compound & symmetry & case & functional & remark & result & observed \\
\hline
surface reaction Al(C₂H₅)Br₂_ads → AlBr₂_ads + C₂H₅_ads on Al₃Ta(110), Al termination & - & - & rev-vdW-DF2 & this method missed its lab check; the saddle is mainly another motion than the bond's breaking & activation energy from the adsorbed reactant 0.60 eV; TS energy vs. gas-phase reactant -1.55 eV & - \\
amorphous ZrF4 & - & reaction Zr(CH3)2* + 2 F* → Zr vacancy + ZrF2(CH3)2(g) at a top Zr atom (originally bonded to 6 F), 1.39 nm² cell & RPBE//r2SCAN+rVV10 & not checked against measurements; one site of one small amorphous model & energy required for desorption of the etch product 1.30 eV & - \\
methylated amorphous SiO2 (a model of SiOCH), with 2.8 Si-CH3 and 1.4 OH per nm² & - & HfCl4 adsorbed on a full inhibitor layer of butylphosphonic acid (bound by BuPO3H2 + OH* → PC4H10O3* + H2O; 0.7 per nm²), 1.45 nm² cell & r2SCAN+rVV10 & one patch of a glass that a learned potential made; the slab may have a lower form & shortest distance from the molecule's Cl to an inhibitor's H 2.02 Å; closest approach of the molecule's Hf to any surface O atom 2.46 Å; shortest distance from the molecule's Hf to an inhibitor's O 2.16 Å; Hf height of the precursor above the pristine layer's top heavy atom 0.2 Å; Bader net charge of the adsorbate -0.07 e & - \\
gas-phase dissociative ionization e⁻ + AlHMeCl → AlHCl + CH3⁺ + 2 e⁻ & - & - & CCSD(T)//ωB97X-D3(BJ) & not checked against measurements & thermochemical threshold at 0 K 13.34 eV & - \\
the reaction CH3CH2CH3* → CH3CH2CH2* + H* on Ru(10-15) & - & - & r2SCAN+rVV10//rev-vdW-DF2 & the same calculation in rev-vdW-DF2 missed its lab check & activation energy from the adsorbed reactant 0.50 eV; TS energy vs. gas-phase reactant -0.42 eV & - \\
rock-salt tantalum carbide & No. 225 & indium replacing tantalum & DFT-r2SCAN & not checked against measurements & principal value of the isotropic elastic dipole tensor, P (positive = expansive) 8.9 eV & - \\
sinoite (disilicon dinitride oxide) & - & iron replacing silicon, charge -1, spin 5/2, about C1 symmetry, nucleus: Si with 1 O at 1.58 Å and 3 N at 1.73 to 1.74 Å, 3.18 Å from the atom with the most spin & r2SCAN on HSE06 geometries & - & net unpaired spin inside the atomic Voronoi polyhedron 0.015 electrons & - \\
2H-aluminum nitride & - & oxygen replacing nitrogen complexed with a missing aluminum atom, charge 0, spin 1, about Cs symmetry, nucleus: Al with 4 N at 1.82 to 1.92 Å, 3.14 Å from the atom with the most spin, mean of 2 alike & DFT-HSE06 & the isotropic part lacks core polarization & isotropic ²⁷Al HFCC -4.65 MHz; b(²⁷Al) = (A∥ − A_iso)/2 -0.24 MHz & - \\
amorphous HfO2 & - & reaction Hf-O + H2 → Hf-H + H-O of one molecule with one Hf-O bond, at one 1.91 Å bond picked for a low product, with the attacked Hf bonded to 6 O, and the leaving O to 2 Hf at an angle of 140° to the bond & transition-state theory on r2SCAN+rVV10 & not checked against measurements; a learned potential made the glass; other bonds change too; the search is unsure in glasses with a metal; the attacked bond doesn't fully break; no tunnelling or back reaction & reaction rate per bond at 400 °C in equilibrium with a gas reservoir at 1 bar (log10 of the value in s⁻¹) -6.9; reaction rate per bond at 900 °C in equilibrium with a gas reservoir at 1 bar (log10 of the value in s⁻¹) -1.3 & - \\
rutile magnesium fluoride & - & iron replacing magnesium & DD-RSH-CAM & a further charge may be stable; the carriers may be the host's own; a charge may not be stable; this method missed its lab check & maximum stable charge state, q_max 3 e & - \\
a-InGaZnO₄ (cooling rate 270 K/ps) & - & Ga atom (neighbours O at 1.84, 1.85, 1.86 and 1.93 Å; nearest metal Zn at 2.92 Å; 4.05 Å from the defect) at an O vacancy (charge +1; the missing O was bonded to 1 In and 2 Ga; nearest metals Ga at 1.5 Å, Ga at 1.7 Å, In at 2.4 Å, In at 3.4 Å and In at 3.7 Å) & LAK on r2SCAN geometries & a learned potential made the glass; this form is never the stable one in HSE06 & s-projected atomic spin population (PAW sphere) 0.005 electrons; np↑ − np↓ within the atomic PAW sphere 0.006 electrons; d component of the site-projected spin magnetisation (PAW sphere) 0.002 electrons & - \\
polar o-phase ZrO₂ with Ge on 6.25% of cation sites, the dopants occupying neighbouring cation planes one after another, perpendicular to the Pca2_1 c axis & - & stress-free, Zr30Ge2O64 cell, uniform polarization reversal through the tetragonal structure & DFT-PBEsol & not checked against measurements & switching barrier Eb 8.1 meV per formula unit; energy difference between the reversed and initial states at fixed dopant positions 0.0 meV per formula unit; Psp (half the switching charge along c) 44.7 μC cm⁻² & - \\
gas-phase reaction CH3CH(OH)CH2NCH2 → CH3CH(CH2)OH + CH2N & - & - & r2SCAN+rVV10//PBE0-D3(BJ) & not checked against measurements & reaction enthalpy at 298 K 288.0 kJ/mol & - \\
anatase TiO₂:Pb,F (1 Pb replacing Ti, 2 F replacing O, 8-formula-unit cell) & - & lowest arrangement found, stress-free, space group P-42m, the ideal anatase cell's axes a ≤ b & DFT (LDA) & not checked against measurements & lattice parameter a 3.757 Å; length of lattice vector b 3.757 Å; cell length c 10.464 Å; formula-unit volume 36.92 Å^3 & - \\
P42/mnm phase of SnO₂ in which hydrogen substitutes for 1.56% of the oxygen atoms (8.6×10²⁰ dopants per cm³) & - & periodic array of neutral dopants, at the undoped r2SCAN lattice, no spin-orbit coupling & LAK on r2SCAN geometries & the same calculation in HSE06 missed its lab check & electron Drude effective mass 0.456 m_0; Drude plasma frequency 1.61 eV & - \\
vacancy-compensated Ba-doped Pca2₁ ZrO₂, Ba on 3.12% of cation sites and vacancies on 1.56% of O sites & - & (111) film at -1% biaxial strain, one quasi-random Zr31BaO63 cell, lowest unconstrained path found for polarization reversal in 32 formula units & HSE06 on r2SCAN+rVV10 geometries & - & calculated band-gap energy (at the transition state) 5.3 eV & - \\
gaseous tetrachlorooxotungsten (WOCl4) & - & O atom (bonded to W), isolated molecule & r2SCAN ΔSCF on r2SCAN+rVV10 geometries & its lab check passed, but lacked some of these elements & EB(O 1s) (E_vac = 0, calibrated to one experimental line) 538.85 eV; O 1s CLS relative to O coordinated to 2 H in an isolated H₂O molecule -1.05 eV; initial-state contribution to the O 1s core-level shift relative to O bonded to 2 H in gas-phase H₂O 2.33 eV; screening contribution to the O 1s binding energy shift with respect to O bound to 2 H atoms in gaseous H₂O -3.38 eV & - \\
ZrO₂ (polar orthorhombic, No. 29) doped with La and Ta on 6.25% and 6.25% of the cation sites respectively & - & stress-free, one quasi-random Zr28La2Ta2O64 cell & DFT (LDA) & not checked against measurements & one third of the trace of the optical dielectric tensor 5.52 & - \\
pristine NiAl(110) & - & surface Ni atom (bonded to 6 Al and 4 Ni, and to C of the adsorbate; 0.1 Å below the adsorbate-free surface's top heavy atom) beside reacted acetic acid (split into C2H3O (on Al and Ni) and OH (on Al and Ni)), coverage 1.08 per nm² & r2SCAN on r2SCAN+rVV10 geometries & other products may be lower & ground-state QTAIM charge of Ni -1.36 e; Bader charge on core-ionised Ni, counting the hole's positive charge -0.71 e & - \\
the aqueous cleavage of the Si-Si bond of SiH(SiH3)2-SiH3 (a cluster model of silicon) by H3PO4 & - & 3 further explicit waters, etchant at 1 mol/L, direct path with no adduct & ωB97M-V/C-PCM//B3LYP-D4 & this method missed its lab check; the change with temperature is unreliable & lg(k/s⁻¹) per bond from Eyring theory at 80 °C and c(etchant) = 1 mol/L -11.2; lg(k/s⁻¹) per bond from Eyring theory at 160 °C and c(etchant) = 1 mol/L -8.6 & - \\
gas-phase dissociative ionization e⁻ + TiPhCl3 → TiPhCl2⁺ (rearranged) + Cl + 2 e⁻ & - & - & r2SCAN-D4//ωB97X-D3(BJ) & not checked against measurements & thermochemical threshold at 0 K 11.68 eV & - \\
wurtzite AlN alloyed with Lu at 8.33% of the cation sites & - & (0001) film at -2% biaxial strain, one quasi-random Al44Lu4N48 cell & DFT (LDA) & the same calculation in r2SCAN+rVV10 missed its lab check & electromechanical coupling coefficient k_t² 5.7 % & - \\
bare (110) face of tungsten & - & reaction MoCl5 → MoCl4* + Cl* at a full inhibitor layer of pyrrole (bound by pyrrole → C4H4N* + ½ H2; 4.7 per nm²), less one molecule per cell,, 1.48 nm² cell, gas at 10 Pa & transition-state theory on optB88-vdW//r2SCAN+rVV10 & not checked against measurements; from a constrained structure, not a true saddle; the product can fall back, so it assumes a further step that takes 1 s; with estimated vibrations & base-10 logarithm of the per-site net rate in s⁻¹ at 250 °C, assuming no competing reactions 3.7; base-10 logarithm of the per-site net rate in s⁻¹ at 400 °C, assuming no competing reactions 0.0; base-10 logarithm of the per-site net rate in s⁻¹ at 550 °C, assuming no competing reactions -2.5 & - \\
gaseous MoCl2(PMe3)2 & - & name: dichlorobis(trimethylphosphine)molybdenum & B2GP-PLYP-D3(BJ)//ωB97X-D3(BJ) & not checked against measurements; a ground state's spin is unsure & ionisation energy (vertical) 6.62 eV; IP_ad 5.83 eV; vertical electron affinity (VEA) 0.44 eV; adiabatic EA 0.94 eV; anion VDE 1.25 eV & - \\
zinc telluride & No. 216 & slip by 1/2[1-10] on the (111) plane, in the shuffle set, with 10×10²⁰ free holes per cm³ & DFT-r2SCAN & not checked against measurements & unstable stacking energy, atoms relaxed only perpendicular to the fault plane 721 mJ/m²; fractional slip displacement at the energy maximum, relaxed only along the plane normal 0.5; ideal shear strength (atoms relaxed only normal to the slip plane) 5.77 GPa & - \\
Cl/Si(100) at a coverage of 1.7 nm⁻² (substrate initially bare with p(2×2) buckled dimers) & - & recoil ejection of Cl from the surface, kick along the outward normal to the Cl atom, which has 1 Cl-Si bond to the surface and is outermost, 1.18 nm² cell at 0 K & r2SCAN molecular dynamics & this method missed its lab check on differences between elements' cohesive energies; from the kinematics of one elastic head-on hit from behind, so not a sputtering threshold & kinematic minimum of the He ion energy for producing the threshold recoil 13.8 eV; kinematic minimum of the Ne ion energy for producing the threshold recoil 5.43 eV; kinematic minimum of the Ar ion energy for producing the threshold recoil 5.04 eV; kinematic minimum of the Kr ion energy for producing the threshold recoil 6.01 eV; kinematic minimum of the Xe ion energy for producing the threshold recoil 7.49 eV; lowest primary electron energy able to impart the threshold recoil 75.5 keV & - \\
parallel-stacked WS₂-on-MoS₂ heterobilayer in the AbA BcB configuration & - & sites lettered from the bottom, anions in capitals, strained to a common lattice, doped by two symmetric gates, carriers at 300 K, atoms held fixed & r2SCAN+rVV10 & not checked against measurements & fraction of the doped electrons in layer 1 from the bottom at n = 0.3×10¹³ cm⁻² 1; fraction of the doped electrons in layer 2 from the bottom at n = 0.3×10¹³ cm⁻² 0.00; fraction of the doped electrons in layer 1 from the bottom at n = 1×10¹³ cm⁻² 1; fraction of the doped electrons in layer 2 from the bottom at n = 1×10¹³ cm⁻² 0.00; fraction of the doped electrons in layer 1 from the bottom at n = 3×10¹³ cm⁻² 0.97; fraction of the doped electrons in layer 2 from the bottom at n = 3×10¹³ cm⁻² 0.03 & - \\
(10-10) tantalum disilicide surface & No. 181 & outer planes as cut: Ta2/Si/Si2/Ta at depths of 0.0/0.8/1.4/2.1 Å & RPBE//rev-vdW-DF2 & not checked against measurements & electron work function 3.9 eV & TaSi2 (P6222): work function 4.71 eV (298 K) \\
zinc-blende aluminum phosphide & No. 216 & titanium interstitial & DD-RSH-CAM & a lower state may be missing; a charge may not be stable; a further charge may be stable; this method missed its lab check & maximum stable charge state, q_max 3 e & - \\
wurtzite GaN & P63mc & Ge on Ga's site next to interstitial H, net spin 1 μB at charge +1 and 0 μB at charge 0, in a metastable form at charge +1 & DFT-HSE06 & one charge is never the lowest (negative U); the pair isn't bound at some charges; such values missed their lab check & relaxation energy in charge state +1, from the equilibrium geometry of charge state 0 1.00 eV; mean number of phonons emitted (Huang–Rhys factor) on relaxing in charge state +1 from the charge 0 geometry 24; 1D effective phonon energy ħΩ, charge +1, +1/0 CCD 38 meV; relaxation energy in charge state 0, from the equilibrium geometry of charge state +1 1.24 eV; mean number of phonons emitted (Huang–Rhys factor) on relaxing in charge state 0 from the charge +1 geometry 24; 1D effective phonon energy ħΩ, charge 0, +1/0 CCD 50 meV & - \\
an isolated pair of neutral Al and Ca atoms & - & lowest electronic state found, classical scattering by the repulsive part of the potential, by centre-of-mass energy & scalar-relativistic r2SCAN & not checked against measurements & diffusion cross section at 100 eV 3.34 Å²; diffusion cross section at 300 eV 1.75 Å²; diffusion cross section at 1000 eV 0.756 Å²; diffusion cross section at 3000 eV 0.325 Å² & - \\
Si–N bond cleavage by aqueous NH₂O⁻ in the silicon nitride cluster model Si(NHSiH₃)₂(OH)-NHSiH₃ & - & 3 further explicit waters, etchant at 1 mol/L, associative path & r2SCAN-D4/SMD//B3LYP-D4 & this method missed its lab check & Gibbs free energy of the product complex relative to the separated reactants at 25 °C -29.8 kJ/mol & - \\